Calculated properties

Q: What does r²SCAN give for Cu2HfSe3 (space group C2/m)?
A: The density ρ is 7.18 g/cm3, the E$_{compound}$ − E$_{competing}$ phases is 0 meV/atom and the atomisation energy per atom is 4.48 eV/atom.

Q: What does r²SCAN's bands with HSE06's correction to the gap (with spin-orbit coupling) give for In$_5$TlSe$_7$ (space group P2$_1$/m) (temperature: 300, doping: 20)?
A: The theoretical bandgap including spin-orbit coupling (negative if the bands overlap) is 0.76 eV.